DFT results

We ran GGA-PBE on AlB2-type HfB2 (space group P6/mmm) (at 16 GPa) and found that its computed band gap Eg is 0.00 eV. In the lab, HfB2 (P6/mmm) at ambient pressure shows a band gap of 0 eV (a metal, no gap).